revPBE run on Bi3Sb (Fm-3m) (remark: doubtful) finished: density of states within about 0.4 eV of the Fermi level = 0.607 states/eV per atom
DFT-PBEsol run on Ga5AlN6 (P3m1) finished: calculated widest gap near the Fermi level = 2.150 eV, calculated gap between filled and empty levels = 2.150 eV
DFT-PBE run on rhombohedral AuPt(10-10) slab (#166), film thickness 6.5 Å finished: work function = 5.50 eV
DFT-PBEsol run on orthorhombic Hf3O8Si (#71) finished: density = 8.567 g/cm³, mean distance to the nearest neighbour = 1.909 Å, lattice constant a = 6.169 Å, lattice constant b = 6.558 Å, lattice constant c = 6.626 Å, mean distance from Si to its 6 nearest neighbours = 1.843 Å
DFT-PBE run on triclinic ordered Mg0.625Zn0.375O (#2) finished: calculated widest gap near the Fermi level = 2.314 eV, calculated gap between filled and empty levels = 2.314 eV
DFT-r2SCAN run on hexagonal B3Ru2 (#194), C_B center (3-fold site), doped with 5.56% carbon finished: lattice constant a = 2.912 Å, lattice constant c = 12.74 Å, mean distance from the doped site to its 3 nearest neighbours = 1.810 Å, change in volume per atom = -0.171 %
PET-OMat-S (machine-learned potential) run on monoclinic ordered Ga0.5Al0.5As(100) slab (#5), film thickness 20.3 Å finished: surface energy = 0.64 J/m²
PBE+D3(BJ) run on ZnTe (zinc telluride) (remark: doubtful: it includes the strain energy of another functional's geometry) finished: energy of formation = -0.37 eV per atom [measured: formation enthalpy = -120 kJ/mol, or -0.624 eV/atom (zincblende (B3), 298 K)]